ferroelectric Pca21-phase Hf0.25Zr0.75O2 with uncompensated V_O (3.12% of O sites), unstressed, one Zr24Hf8O62 special quasi-random structure, single-domain, long axis labelled 1, positive 3 along the polarization relative to the fluorite parent phase; LDA (remark: not checked against measurements); piezoelectric constant e33: -2.07 C/m²; piezoelectric constant e31: -1.12 C/m²; piezoelectric constant e32: -1.57 C/m²; piezoelectric constant e15: -0.18 C/m²; piezoelectric constant e24: 0.75 C/m²
polar orthorhombic (Pca21) HfO2 with In on 12.5% of the cation sites and compensating vacancies on 3.12% of the O sites, stress-free, one quasi-random Hf28In4O62 cell, single domain, axis 1 the long one and 3 along the polarization as counted from fluorite; HSE06 (remark: not checked against measurements); piezoelectric constant e33: -1.15 C/m²; piezoelectric constant e31: -1.70 C/m²; piezoelectric constant e32: -1.14 C/m²; piezoelectric constant e15: -0.21 C/m²; piezoelectric constant e24: 0.51 C/m²
wurtzite AlN, (0001) film at +3% biaxial strain, single domain; PBEsol (remark: not checked against measurements); piezoelectric constant e33: 2.25 C/m²; piezoelectric constant e31: -0.49 C/m²; piezoelectric constant e15: -0.15 C/m²; piezoelectric constant e31,f of a clamped film: -1.39 C/m²
Hf0.5Zr0.5O2:Ti (Pca2₁, Ti on 12.5% of cation sites), single-domain (001) epitaxial film at +2% in-plane biaxial strain, single Hf14Zr14Ti4O64 SQS, 1 ∥ long axis, 3 ∥ polarization defined relative to the fluorite phase; PBEsol (remark: not checked against measurements); piezoelectric constant e33: -2.96 C/m²; piezoelectric constant e31: -5.39 C/m²; piezoelectric constant e32: -3.21 C/m²; piezoelectric constant e15: -0.85 C/m²; piezoelectric constant e24: 0.44 C/m²
polar orthorhombic (Pca21) ZrO2 with Y on 12.5% of the cation sites and Mo on 6.25% of the cation sites, unstressed, one Zr26Y4Mo2O64 special quasi-random structure, single-domain, long axis labelled 1, positive 3 along the polarization relative to the fluorite parent phase; LDA (remark: not checked against measurements); piezoelectric constant e33: -2.01 C/m²; piezoelectric constant e31: -1.58 C/m²; piezoelectric constant e32: -1.86 C/m²; piezoelectric constant e15: -0.22 C/m²; piezoelectric constant e24: 0.81 C/m²
vacancy-compensated Be-doped wurtzite Al0.75Sc0.25N (Be on 6.25% of cation sites, vacancies on 2.08% of N sites), stress-free, Al33Sc12Be3N47 SQS supercell, one configuration, monodomain; r2SCAN (remark: not checked against measurements); piezoelectric constant e33: 2.02 C/m²; piezoelectric constant e31: -0.56 C/m²; piezoelectric constant e15: -0.22 C/m²; piezoelectric constant e31,f of a clamped film: -1.53 C/m²
wurtzite AlN with 12.5% Be and 12.5% Sn on the cation sublattice, stress-free, Al36Be6Sn6N48 SQS supercell, one configuration, monodomain; r2SCAN (remark: not checked against measurements); piezoelectric constant e33: 1.49 C/m²; piezoelectric constant e31: -0.56 C/m²; piezoelectric constant e15: -0.27 C/m²; piezoelectric constant e31,f of a clamped film: -1.02 C/m²
In-doped wurtzite GaN with In on 8.33% of cation sites, (0001)-oriented film at 0% biaxial strain, single Ga44In4N48 special quasirandom structure, monodomain; r2SCAN+rVV10 (remark: not checked against measurements); piezoelectric constant e33: 0.85 C/m²; piezoelectric constant e31: -0.46 C/m²; piezoelectric constant e15: -0.33 C/m²; piezoelectric constant e31,f of a clamped film: -0.68 C/m²
wurtzite GaN with 8.33% Zn and 8.33% Sn on the cation sublattice, stress-free, Ga40Zn4Sn4N48 SQS supercell, one configuration, monodomain; LDA (remark: not checked against measurements); piezoelectric constant e33: 0.95 C/m²; piezoelectric constant e31: -0.51 C/m²; piezoelectric constant e15: -0.35 C/m²; piezoelectric constant e31,f of a clamped film: -0.77 C/m²
vacancy-compensated Mg-doped wurtzite Al0.67Sc0.33N (Mg on 18.8% of cation sites, vacancies on 6.25% of N sites), stress-free, Al23Sc16Mg9N45 SQS supercell, one configuration, monodomain; r2SCAN+rVV10 (remark: not checked against measurements); piezoelectric constant e33: 2.91 C/m²; piezoelectric constant e31: -0.48 C/m²; piezoelectric constant e15: -0.17 C/m²; piezoelectric constant e31,f of a clamped film: -3.14 C/m²
wurtzite GaN with 8.33% Mg and 8.33% Sn on the cation sublattice, stress-free, Ga40Mg4Sn4N48 SQS supercell, one configuration, monodomain; r2SCAN (remark: not checked against measurements); piezoelectric constant e33: 0.91 C/m²; piezoelectric constant e31: -0.46 C/m²; piezoelectric constant e15: -0.31 C/m²; piezoelectric constant e31,f of a clamped film: -0.70 C/m²
polar orthorhombic (Pca21) ZrO2 with La on 6.25% of the cation sites, Gd on 6.25% of the cation sites and compensating vacancies on 3.12% of the O sites, stress-free, one quasi-random Zr28La2Gd2O62 cell, single domain, axis 1 the long one and 3 along the polarization as counted from fluorite; PBEsol (remark: not checked against measurements; the polar phase is strongly distorted; functionals disagree widely); piezoelectric constant e33: 0.31 C/m²